ZnCd2HgO4 (P3m1, #156)
functional: r²SCAN
formation energy: -1.07 eV/atom

Mo2Zr3Si3C (P6_3/mcm, #193)
functional: r²SCAN
formation energy: -0.80 eV/atom

Pr3SbSe3 (R3c, #161), elements: metals
functional: r²SCAN
remark: another defect is cheaper
energy of the cheapest swap of two unlike atoms: 6.14 eV

MgHo2GeO6 (Pca2_1, #29)
functional: HSE06
electronic permittivity: 3.49
lowest optical vibration at Γ: 77 cm⁻¹
highest vibration at Γ, with the longitudinal shift: 759 cm⁻¹

Pt2Br3F5 (P2_1, #4)
functional: rev-vdW-DF2
formation energy: -0.94 eV/atom

Au2TbLa2As4 (P4/nmm, #129)
functional: r²SCAN
volume: 23.8 Å³/atom

Ti2PN(0001) (P6_3/mmc, #194), slab: large
functional: the study of adsorption in BEEF-vdW (on RPBE's structures)
spread of the adsorption energy of H over BEEF-vdW's ensemble: 0.12 eV

Be4SrO5 (Pnna, #52)
functional: r²SCAN
density: 3.70 g/cm³
energy above competing phases: 135 meV/atom
cohesive energy: 5.97 eV/atom